crystal; symmetry; case; functional; remark; result; lab value
orthorhombic GaAl3P4; Pmm2, no. 25; (100) biaxial strain, ε = -0.75%; GAM; -; "strain energy Es 1.531 meV atom⁻¹; avg. in-plane stress (+ = tension) -1.469 GPa"; -
rhombohedral Mg3Pt2In2; R-3m, no. 166; -; r²SCAN; -; "C33 151.8 GPa; C44 27.69 GPa; Poisson's ratio (Hill) 0.364; polycrystalline P-wave velocity 3.968 km/s; polycrystalline transverse sound velocity 1.835 km/s; elastic Debye temperature θD 230.0 K"; -
In2Se; C2/m; at 4 GPa; r²SCAN; -; "ρ 6.849 g/cm^3; average nearest-neighbor distance 2.775 Å; d_min(In–any atom) 2.729 Å"; In2Se (phase not stated) at ambient pressure: density 6.17 g/cm³
tetragonal Rh5Co; P4/mmm, no. 123; -; r²SCAN; doubtful; "near-Fermi-level density of states (DOS, window half-width ≈ 0.4 eV) 1.232 states/eV per atom; largest on-site spin moment 2.109 Bohr magnetons"; -
InAl7N2P6; Pmm2; -2.4% uniaxial strain along [010]; PBEsol; -; volume per atom 17.8 Å^3/atom; -
orthorhombic In5N2Sb3; Imm2, no. 44; -; PBEsol; -; formation enthalpy 0.09 eV/atom; -
hexagonal niobium disulfide; P6_3/mmc, no. 194; ε_[11-20] = -3%, uniaxial; r2SCAN+D3(BJ); -; "near-Fermi-level density of states (DOS, window half-width ≈ 0.4 eV) 0.555 states/eV per atom; strain energy Es 9.187 meV atom⁻¹; σ (uniaxial, tension positive) -5.432 GPa"; -
Zr5N4; I4/m; -; PBEsol; -; formation enthalpy -1.80 eV/atom; -